First-principles data

When Be2C2Ta in #139 is calculated with r2SCAN meta-GGA, the density is 9.18 g/cm³, the energy above competing phases is 505 meV/atom, the cohesive energy is 6.10 eV/atom and the states at Fermi level is 0.28 per eV per atom.

We ran r2SCAN+rVV10 on Al3C3Nd in #187 and found that its density is 4.79 g/cm³ and its energy above competing phases is -27 meV/atom.

We ran DFT (PBE) on Cd2CoZr6 in #189 and found that its density is 7.20 g/cm³, its energy above competing phases is 37 meV/atom, its cohesive energy is 4.99 eV/atom and its states at Fermi level is 1.18 per eV per atom.

When Zn3SnO2N2 in Pm is calculated with r2SCAN meta-GGA, the density is 6.10 g/cm³, the energy above competing phases is 42 meV/atom and the cohesive energy is 3.69 eV/atom.

When BaO3Pt in #186 is calculated with r2SCAN meta-GGA, the density is 8.07 g/cm³, the energy above competing phases is 23 meV/atom and the cohesive energy is 4.94 eV/atom.

When MnO4U in #74 is calculated with r2SCAN+U, the density is 7.57 g/cm³ and the energy above competing phases is 14 meV/atom. When it is measured, the density is 7.54 g/cm³ (X-ray density).

We ran r2SCAN+rVV10 on ordered Ba0.5Ca0.5Cl2 in #13 and found that its density is 2.97 g/cm³ and its cohesive energy is 4.51 eV/atom.

We ran r2SCAN+D4 on O2P4S6 in #15 and found that its density is 2.15 g/cm³.